Calculated properties

Task: estimate the r2SCAN ΔSCF on r2SCAN+rVV10 geometries result for an N atom (in C6H18N3Sn; bonded to 2 C and Sn, and to Hf of the surface) of the adsorbed product of the step O-H* + Sn(NMe2)4 → O-Sn(NMe2)3* + HNMe2 on hydroxylated monoclinic HfO2(001), with 7.6 bridging OH per nm² (coverage 0.95 per nm²) (remark: its lab check passed, but had no case like this; the product may have lower forms).
Answer: N 1s XPS binding energy referred to the vacuum level of the surface before adsorption and calibrated to a single measured peak 403.22 eV

Task: estimate the r2SCAN ΔSCF on r2SCAN+rVV10 geometries result for a surface N atom (bonded to 2 H and Si, and to Al of the adsorbate; donating an H bond to N; level with the adsorbate-free surface's top heavy atom; one of 2 alike) beside the adsorbed product of the step N-H* + AlCl3 → N-AlCl2* + HCl on β-Si3N4(0001) with 6.0 NH2 and 6.0 NH per nm² (coverage 0.67 per nm²) (remark: its lab check passed, but had no case like this; the product may have lower forms).
Answer: N 1s XPS binding energy referred to the vacuum level of the surface before adsorption and calibrated to a single measured peak 402.91 eV, N 1s binding energy shift relative to the substrate peak 2.49 eV, initial-state term of ΔE$_{B}$(N 1s) relative to the substrate line 1.71 eV and N 1s core-level shift from the substrate line (final-state part only) 0.78 eV

Q: What does PBEsol ΔSCF on r2SCAN+rVV10 geometries give for an N atom (in C2H6N; bonded to 2 C, and to Mg of the surface) of the adsorbed product of the step SiMe3(NMe2) → SiMe3* + NMe2* on pristine MgO(100) (surface concentration Γ = 0.71 nm⁻²) (remark: its lab check passed, but had no case like this; the product may have lower forms)?
A: The N 1s XPS binding energy referred to the vacuum level of the surface before adsorption and calibrated to a single measured peak is 400.69 eV.

Task: estimate the RPBE ΔSCF on r2SCAN+rVV10 geometries result for an N atom (bonded to 2 C, and to Al of the surface) of intact adsorbed pyridine on pristine NiAl(110) (surface concentration Γ = 1.08 nm⁻²) (remark: its lab check passed, but had no case like this).
Answer: E$_{B}$(N 1s) (E$_{F}$ = 0, calibrated to one experimental line) 399.25 eV

Q: What does PBEsol ΔSCF on r2SCAN+rVV10 geometries give for an N atom (in C6H19AlHfN3O2; bonded to 2 C and Hf; one of 3 alike) of the adsorbed product of the step Al-O-H* + Hf(NMe2)4 → Al-O-Hf(NMe2)3* + HNMe2 (earlier: AlMe3 monomer binds at O-H and loses Me as CH4, then H2O replaces the grafted group's Me with OH, releasing CH4 (twice)) on (101) face of alpha-cristobalite SiO$_{2}$ carrying 4.9 hydroxyls per square nanometre as single silanols (surface concentration Γ = 0.61 nm⁻²) (remark: its lab check passed, but had no case like this; the product may have lower forms)?
A: The N 1s XPS binding energy referred to the vacuum level of the surface before adsorption and calibrated to a single measured peak is 403.49 eV.

Q: What does HSE06 ΔSCF on r2SCAN+rVV10 geometries give for a surface N atom (bonded to 3 Al; level with the surface's top heavy atom; one of 6 alike) of pristine AlN(10$\bar{1}$0) (remark: its lab check passed, but had no case like this)?
A: The N 1s core ionization energy (vacuum-level reference, calibrated using one measured peak) is 400.19 eV and the N 1s binding energy shift relative to the substrate peak is -0.94 eV.

Q: What does r2SCAN ΔSCF on r2SCAN+rVV10 geometries give for an N atom (bonded to O, and to 3 Mo of the surface) of intact adsorbed NO on clean Mo(110) (surface concentration Γ = 0.89 nm⁻²)?
A: The E$_{B}$(N 1s) (E$_{F}$ = 0, calibrated to one experimental line) is 398.04 eV.

Q: What does r2SCAN ΔSCF on r2SCAN+rVV10 geometries give for a surface N atom (bonded to 5 Ti, and to Hf of the adsorbate; 0.1 Å above the adsorbate-free surface's top heavy atom) beside intact adsorbed HfCl4 on pristine TiN(100) (surface concentration Γ = 0.86 nm⁻²) (remark: its lab check passed, but had no case like this)?
A: The E$_{B}$(N 1s) (E$_{F}$ = 0, calibrated to one experimental line) is 397.74 eV, the N 1s binding energy shift relative to the substrate peak is 0.52 eV, the initial-state term of ΔE$_{B}$(N 1s) relative to the substrate line is 0.41 eV and the N 1s core-level shift from the substrate line (final-state part only) is 0.11 eV.